First-principles data

We ran PBEsol+DMFT at 600 K, paramagnetic on TiFePt2 (P4/mmm) (kelvin: 600) and found that its paramagnet's gap by DMFT is 0.0 eV.